DFT results

DFT (PBEsol) gives La6AsP3Se2 (space group C2) (remark: without LO-TO splitting) a highest zone-center phonon of 255 cm-1.
DFT (PBEsol) predicts that CaCu4In (space group F-43m) (-1.5% strain applied along the [001] axis) (remark: without LO-TO splitting) has a highest zone-center phonon of 264 cm-1.
HSE06 hybrid DFT predicts that AgCdBi (space group C2/m) (remark: without LO-TO splitting) has a highest zone-center phonon of 132 cm-1.
HSE06+D3(BJ) predicts that Al2S3 (space group C2/m) (-2% biaxial strain in the (001) plane) (remark: without LO-TO splitting) has a highest zone-center phonon of 579 cm-1.
DFT (PBEsol) predicts that MoSi (space group Pm-3m) (remark: without LO-TO splitting) has a highest zone-center phonon of 289 cm-1.
r2SCAN meta-GGA predicts that PbSiN2 (space group I-42d) (constrained to the CaSiN2 lattice) (remark: without LO-TO splitting) has a highest zone-center phonon of 1085 cm-1.
DFT (PBEsol) predicts that InAlO3 (space group R32) (remark: without LO-TO splitting) has a highest zone-center phonon of 667 cm-1.
SevenNet-l3i5 (machine-learned potential) gives Ru2O3 (space group Immm) (remark: without LO-TO splitting) a highest zone-center phonon of 719 cm-1.
PBE0 predicts that Ba4N2HCl (space group R-3m) (remark: without LO-TO splitting) has a highest zone-center phonon of 737 cm-1.
DFT (PBEsol) gives WV3N4 (space group Pmm2) (remark: without LO-TO splitting) a highest zone-center phonon of 711 cm-1.
DFT (PBEsol) gives Sr2Y2O5 (space group C2/m) (on the lattice of Sr2Sc2O5) (remark: without LO-TO splitting) a highest zone-center phonon of 700 cm-1.
DFT (PBEsol) predicts that ordered Hf0.5Zr0.5AgCuAl (space group P-4m2) (remark: without LO-TO splitting) has a highest zone-center phonon of 261 cm-1.
DFT (PBEsol) gives CaPt3B (space group P4mm) (remark: without LO-TO splitting) a highest zone-center phonon of 620 cm-1.
HSE06 hybrid DFT predicts that BaCu2As2 (space group P4/nmm) (constrained to the BaCu2Sb2 lattice) (remark: without LO-TO splitting) has a highest zone-center phonon of 145 cm-1.
r2SCAN meta-GGA gives IrRhPt4Al6 (space group I4/mmm) (remark: without LO-TO splitting) a highest zone-center phonon of 367 cm-1.
HSE06+D3(BJ) gives PtSSe (space group C2/m) (biaxially strained by +2.4% in the (100) plane) (remark: without LO-TO splitting) a highest zone-center phonon of 348 cm-1.
DFT (PBEsol) predicts that Cd2Be2S3Se (space group R3m) (-1% uniaxial strain along [1-100]) (remark: without LO-TO splitting) has a highest zone-center phonon of 612 cm-1.
HSE06 hybrid DFT predicts that Zn5NiO6 (space group C2/m) (remark: without LO-TO splitting) has a highest zone-center phonon of 542 cm-1.
EAM (force field) predicts that TiAu4 (space group I4/m) (biaxially strained by +0.8% in the (110) plane) (remark: without LO-TO splitting) has a highest zone-center phonon of 189 cm-1.
DFT (PBEsol) predicts that Na6OTe2 (space group P-3m1) (remark: without LO-TO splitting) has a highest zone-center phonon of 364 cm-1.
DFT (PBEsol) gives CsVCl6 (space group R-3) (remark: without LO-TO splitting) a highest zone-center phonon of 342 cm-1.
HSE06 hybrid DFT gives ordered Ba0.5Ca0.5Se (space group P63/mmc) (remark: without LO-TO splitting) a highest zone-center phonon of 243 cm-1.
DFT (PBEsol) gives TaHfSi2P2 (space group P4mm) (remark: without LO-TO splitting) a highest zone-center phonon of 437 cm-1.
HISS gives CdZn2S2Se (space group C222) (+1.5% biaxial strain in the (001) plane) (remark: without LO-TO splitting) a highest zone-center phonon of 322 cm-1.